Calculated properties

| Crystal | Space group | Method | Remark | E_f [eV atom⁻¹] |
|---|---|---|---|---|
| NiCdIn8 | #21 | PET-OMat-S (machine-learned potential) | - | -0.01 |
| TiNbAl2 | #123 | DFT (PBE) | - | -0.35 |
| Sn4C3Ge | #156 | DFT-LDA | - | 0.84 |
| Sr2ZrTiO6 | Amm2 | vdW-DF | doubtful: it includes the strain energy of another functional's geometry | -3.46 |
| VTaSe4 | #187 | DFT-LDA | doubtful: it includes the strain energy of another functional's geometry | -0.76 |
| Al2Pd3 | #69 | rVV10 | doubtful: it includes the strain energy of another functional's geometry | -0.78 |
| KNaMnF4 | #123 | PBE+U | - | -2.93 |
| Co2AlSi2 | P-3m1 | TPSS | doubtful: it includes the strain energy of another functional's geometry | -0.55 |